First-principles data

According to PET-OMat-S (machine-learned potential), RuCuAl12 (Amm2, No. 38) (at 10 gigapascals) has a V/N of 14.6 Å³/atom.
At the DFT-PBEsol level, PtAgCu2 (R-3m, No. 166) (in the NiAgCu2 lattice) shows an average nearest-neighbour interatomic distance of 2.582 Å and a Pt-site bond length averaged over the 12 nearest neighbours of 2.603 Å.